A Zn atom (bonded to 4 O; 2.08 Å from the defect) at an O vacancy holding one H (charge +1; as H on metal; the missing O was bonded to 2 In and 1 Zn; nearest metals Zn at 2.1 Å, In at 2.1 Å, In at 2.1 Å, Ga at 3.0 Å and Zn at 3.5 Å) in non-crystalline InGaZnO4 formed by cooling at 3 kelvin per picosecond was studied in r2SCAN (remark: such values missed their lab check; a learned potential made the glass), where its nuclear quadrupole coupling constant C_Q of ⁶⁷Zn equals 27.5 MHz and its asymmetry parameter of the nuclear quadrupole interaction equals 0.76.